First-principles data

Bi3AsSe6 (R3m) by evGW0@r2SCAN => calculated lowest direct band-gap energy E_dir 0.443 eV